| crystal | space group | system | method | remark | result | experimental value |
|---|---|---|---|---|---|---|
| La4Al2O | I4/mmm | - | MACE-MPA-0 (machine-learned potential) | - | lowest q = 0 optical phonon frequency ν_opt (minus sign if imaginary) 26.52 cm^-1 | - |
| Cs2TaBr6 (cesium tantalum bromide) | No. 225 | - | PET-MAD-S 1.6 (machine-learned potential) | - | lowest q = 0 optical phonon frequency ν_opt (minus sign if imaginary) 36.64 cm^-1 | - |
| Pd3In2 intermetallic | No. 164 | - | PET-OMat-S (machine-learned potential) | - | lowest q = 0 optical phonon frequency ν_opt (minus sign if imaginary) 70.10 cm^-1 | - |
| NaZnPbSb (sodium zinc lead antimonide) | No. 216 | - | vdW-DF3-opt2 | - | lowest q = 0 optical phonon frequency ν_opt (minus sign if imaginary) 67.90 cm^-1 | - |
| BaSrRhGe | R3m | - | PET-OMat-S (machine-learned potential) | - | lowest q = 0 optical phonon frequency ν_opt (minus sign if imaginary) 53.05 cm^-1 | - |
| Cs2UO2Cl4 | No. 12 | +3% biaxial strain in the (010) plane | r²SCAN | - | lowest q = 0 optical phonon frequency ν_opt (minus sign if imaginary) 29.67 cm^-1; average ε_∞ 2.691; long-wavelength refractive index n_∞ averaged over polarisation directions 1.641 | unstrained Cs2UO2Cl4 (C2/m): refractive index 1.687 (at 589 nm, greatest principal value) |
| Mg2VO3 (magnesium vanadium oxide) | No. 164 | - | PET-OMat-S (machine-learned potential) | doubtful: it relaxed to a cell whose proportions differ from the given one's by over 8% | lowest q = 0 optical phonon frequency ν_opt (minus sign if imaginary) 191.9 cm^-1 | - |
| Nb2RuAg3 intermetallic | No. 194 | - | PBEsol | - | lowest q = 0 optical phonon frequency ν_opt (minus sign if imaginary) -81.26 cm^-1 | - |
| Pb3SnS3Se | R3m | - | PET-OMAD-S (machine-learned potential) | - | lowest q = 0 optical phonon frequency ν_opt (minus sign if imaginary) 34.27 cm^-1 | - |
| NaCa4Ta3O12 (sodium calcium tantalum oxide) | No. 229 | - | PBEsol | - | lowest q = 0 optical phonon frequency ν_opt (minus sign if imaginary) -228.6 cm^-1; average ε_∞ 4.696; long-wavelength refractive index n_∞ averaged over polarisation directions 2.167; birefringence (n_e − n_o) 0.000 | - |
| FeCd2SeTe2 | No. 12 | - | MACE-MPA-0 (machine-learned potential) | - | lowest q = 0 optical phonon frequency ν_opt (minus sign if imaginary) -51.34 cm^-1 | - |
| Ba2AgMg4Al3 | P-4m2 | - | PET-OMat-S (machine-learned potential) | - | lowest q = 0 optical phonon frequency ν_opt (minus sign if imaginary) -50.15 cm^-1 | - |